Task: estimate the DFT-r2SCAN result for CdSe (P63mc) (wurtzite structure, in tension along [0001], other stresses relaxed).
Answer: separation of the cadmium–selenium neighbours most extended by the load at 0% applied tensile strain 2.659 Å, separation of the cadmium–selenium neighbours most extended by the load at 1% applied tensile strain 2.666 Å, separation of the cadmium–selenium neighbours most extended by the load at 2.5% applied tensile strain 2.678 Å, separation of the cadmium–selenium neighbours most extended by the load at 5% applied tensile strain 2.701 Å, separation of the cadmium–selenium neighbours most extended by the load at 7.5% applied tensile strain 2.735 Å and separation of the cadmium–selenium neighbours most extended by the load at 10% applied tensile strain 2.776 Å